4H-carborundum in P6₃mc, hexagonal, P(Si)-Nᵢ, in its lowest form at each charge by DD-r²SCAN (remark: its two charges lie on unlike sites or axes; not checked against measurements) -> (+1/0) defect level above the top of the valence band 1.73 eV, pressure coefficient of ε(+1/0) − E_V -4 meV/GPa, linear pressure coefficient of E_CBM − ε(+1/0) 7 meV/GPa
zircon (ZrSiO₄), Moᵢ center by HSE06 hybrid DFT (remark: a lower state may be missing; less sure for a partly filled d or f shell; a charge may not be stable; the host's gap may be too narrow; this method missed its lab check) -> (+5/+4) defect level above the top of the valence band 2.04 eV, (+5/+4) defect level below the bottom of the conduction band 4.42 eV, (+4/+3) defect level above the top of the valence band 2.09 eV, (+4/+3) defect level below the bottom of the conduction band 4.37 eV
o-hafnium(IV) oxide in Pca2₁, orthorhombic, La(Hf) center, net spin 1 μB at charge 0 and 0 μB at charge -1 by HSE06 hybrid DFT (remark: the same atoms are lower as another defect) -> (0/-1) defect level above the top of the valence band 0.76 eV, (0/-1) defect level below the bottom of the conduction band 5.33 eV
dysprosium sesquioxide in Ia3̄, cubic, P(O) center by HSE06 hybrid DFT (remark: an unsure finite-size correction; the host's gap may be too narrow; not checked against measurements; 4f levels left out) -> (+7/+5) defect level above the top of the valence band 1.13 eV, (+7/+5) defect level below the bottom of the conduction band 4.33 eV